At the r2SCAN+rVV10 level, a surface O atom (bonded to 3 Zr, and to Hf of the adsorbate; 0.5 Å below the adsorbate-free surface's top heavy atom) beside the adsorbed product of the step Hf(NMe2)3* → Hf(NMe2)2* + NMe2* (earlier: Hf(NMe2)4 dissociates at its bond to NMe2) on bare monoclinic-phase ZrO2 (-111) substrate (coverage 0.75 per nm²) (remark: the product may have lower forms) shows a shortest O-Zr bond distance of 2.33 Å, a maximum O–Zr bond length of 2.47 Å and an oxygen–hafnium bond distance to the adsorbate of 1.99 Å.

According to LAK with a full core hole on r2SCAN geometries, an O atom (neighbours Ga at 1.83 Å (which has 4 O), Ga at 1.85 Å (4 O), Zn at 2.36 Å (5 O)) in amorphous In-Ga-Zn oxide (In:Ga:Zn = 1:3:6) (defect-free, quenched sample 5, 1 eV broadening, energy scale calibrated to ZnO's measured peak) (remark: such values missed their lab check; a learned potential made the glass) has an O K-edge XANES onset energy at σ = 0.25 Mb of 531.86 eV, an O K-edge XAS centroid (528–548 eV) of 538.18 eV, a position of the 1st of 3 absorption peaks at the O K edge of 534.4 eV, an O K-edge XAS peak position (peak 2 of 3) of 541.5 eV and an energy position of peak 3 of 3 in the O K-edge absorption spectrum of 544.7 eV.

At the r2SCAN-D4/SMD//B3LYP-D4 level, the cleavage of the Si-N bond in Si(NH2)(OH)2-NH2 (Si3N4 cluster model) by aqueous HF in the presence of H3PO4 (3 further explicit waters, etchant at 1 mol/L, its parts already together, associative path) (remark: this method missed its lab check) shows a relative Gibbs energy of intermediate 3 (adduct, 25 °C, separated reactants = 0) of -94.8 kJ mol⁻¹, a ΔG(isolated reactants → Si–N cleavage TS4) at 25 °C of -49.4 kJ mol⁻¹ and a Gibbs energy ΔG of the post-reactive complex relative to the reactants at infinite separation (25 °C) of -123.3 kJ mol⁻¹.

At the HSE06 hybrid DFT level, interstitial Si in Al4Sb3As (space group P-43m) (an ordered alloy) (remark: a lower state may be missing; spin-orbit coupling matters here, and is left out; a charge may not be stable; this method missed its lab check) shows a (0/2-) thermodynamic transition level above the valence band edge of 1.39 eV and a (0/2-) thermodynamic transition level below the conduction band edge of 0.04 eV.